crystal & case & theory & remark & result \\
\hline
splitting of surface-bound CH$_3$OH into surface-bound CH$_2$OH and H on the rhodium (211) surface already carrying 1.7 ethylcyclopentadienyl ligands per square nanometer & 1.78 nm² surface supercell & harmonic transition-state theory on rev-vdW-DF2 & this method missed its lab check on clean surfaces' barriers & log10 of the forward rate constant in s⁻¹ (200 °C) 7.6; log10 of the forward rate constant in s⁻¹ (300 °C) 8.3; log10 of the forward rate constant in s⁻¹ (400 °C) 8.8; log10 of the backward rate constant in s⁻¹ (300 °C, per site at unit coverages) 5.7 \\
HCOOH(ads) → CHOH(ads) + O(ads) on Ru(10-15) at a CO precoverage of 8.9 nm⁻² & 1.35 nm² surface supercell & harmonic transition-state theory on RPBE//rev-vdW-DF2 & the layer rearranges into a higher form than its reference, and a lower one may exist; the barrier may be too high, as the path starts above the reactants' lowest state; the search may have missed a lower arrangement of the layer; the reactant is unbound in this method, so this means little & log10 of the forward rate constant in s⁻¹ (200 °C) -5.9; log10 of the forward rate constant in s⁻¹ (300 °C) -2.7; log10 of the forward rate constant in s⁻¹ (400 °C) -0.5 \\